First-principles data

HSE06+SOC run on orthorhombic antiperovskite Ca3GeO (Pnma), hole carriers finished: Seebeck coefficient at 300 K and a carrier concentration of 1e+18 cm⁻³ = 354 μV/K, Seebeck coefficient at 300 K and a carrier concentration of 1e+19 cm⁻³ = 177 μV/K, Seebeck coefficient at 300 K and a carrier concentration of 1e+20 cm⁻³ = 73 μV/K